First-principles data

Calculations on Ca2MgTeS2 (C2/c) with r2SCAN yield an average distance d_avg from S to the 6 nearest atoms of 2.857 Å and an average distance d_avg from Te to the 6 nearest atoms of 3.011 Å.
Calculations on Na2LaBiSe2S2 (P2/m) with r2SCAN yield an average distance d_avg from S to the 6 nearest atoms of 2.978 Å and an average distance d_avg from Se to the 6 nearest atoms of 2.975 Å.
With PBEsol, we obtain for PbMg4S3Se2 (C2/m) an average distance d_avg from S to the 6 nearest atoms of 2.705 Å.
With r2SCAN, we obtain for Lu4N2TeSSe (Cm) an average distance d_avg from S to the 6 nearest atoms of 2.978 Å and an average distance d_avg from Te to the 6 nearest atoms of 3.127 Å.
With r2SCAN, we obtain for LaYTl2Te3S (Pm) an average distance d_avg from S to the 6 nearest atoms of 3.294 Å and an average distance d_avg from Te to the 6 nearest atoms of 3.298 Å.
With r2SCAN, we obtain for Sr6Te4SSe (C2/m) an average distance d_avg from S to the 6 nearest atoms of 3.147 Å and an average distance d_avg from Te to the 6 nearest atoms of 3.312 Å.
Calculations on Mg2PbSeS2 (C2/m) with HSE06 yield an average distance d_avg from S to the 6 nearest atoms of 2.741 Å and an average distance d_avg from Se to the 6 nearest atoms of 2.866 Å.